DFT results

| Compound | Space group | Case | Method | Remark | Result |
|---|---|---|---|---|---|
| CdSc2Se4 | I41/amd | titanium atom occupying a scandium lattice site, substituted fraction x = 1/8 | PBEsol | doubtful: the moment doesn't fit the electron count, so bands are partly filled on this k-mesh | calculated HOMO-LUMO gap 0.000 eV; calculated largest eigenvalue gap in the neighborhood of the Fermi level 0.225 eV |
| Si5Ge3Sn2 | Imm2 | neutral Si vacancy (site 1 of 5), 30-atom cell | HSE06 | - | calculated HOMO-LUMO gap 0.000 eV |
| M-type O4TaY | - | tellurium atom occupying a tantalum lattice site, substituted fraction x = 1/4 | HSE06 | - | calculated HOMO-LUMO gap 1.365 eV; total spin magnetic moment of the cell 1 Bohr magnetons; maximum spin magnetic moment on a single atom 0.188 Bohr magnetons |
| LuF3 | Pm-3m | S substituting for F, 1 in 24 | DD-RSH-CAM | - | calculated HOMO-LUMO gap 6.351 eV; total spin magnetic moment of the cell 1 Bohr magnetons; maximum spin magnetic moment on a single atom 0.545 Bohr magnetons |
| In3P2Sb | Cm | Zn substituting for In (site 6 of 6), 1 in 18 | LDA | - | calculated HOMO-LUMO gap 0.000 eV |
| O13Rb2Ti6 | C2/m | neutral titanium vacancy (site 2 of 3), 42-atom simulation cell | RS-DDH | - | calculated HOMO-LUMO gap 2.010 eV; total spin magnetic moment of the cell 4 Bohr magnetons; maximum spin magnetic moment on a single atom 1.403 Bohr magnetons |
| GePdZr | Pnma | - | AM05 | - | calculated HOMO-LUMO gap 0.000 eV |
| Cl3TlZn | Cc | neutral chlorine vacancy (site 3 of 3), 30-atom simulation cell | DD-PBE0 | - | calculated HOMO-LUMO gap 3.130 eV; total spin magnetic moment of the cell 1 Bohr magnetons; maximum spin magnetic moment on a single atom 0.158 Bohr magnetons |
| CoSTe | - | selenium atom occupying a sulfur lattice site in a sheet, substituted fraction x = 1/12 | r²SCAN-L | - | calculated HOMO-LUMO gap 0.000 eV |
| SnGe3Se2Te2 | Pm | - | LDA | - | calculated HOMO-LUMO gap 0.000 eV |
| Au3RbSi | R3 | - | r²SCAN+SOC | - | calculated HOMO-LUMO gap 0.111 eV |
| cinnabar CdTe | - | ruthenium atom occupying a cadmium lattice site, substituted fraction x = 1/12 | rVV10 | doubtful: the moment doesn't fit the electron count, so bands are partly filled on this k-mesh | calculated HOMO-LUMO gap 0.000 eV |